{"formula": "ML α-In2Se3 (tetrahedral indium down) on a zirconium silicon sulfide electrode", "xc": "r2SCAN+rVV10", "W_ad (unrelaxed) [J m⁻²]": 0.291, "height of the monolayer above the substrate surface [Å]": 3.11, "contact work function [eV]": 4.83, "vacuum level with the sheet relative to that without it [eV]": 1.26}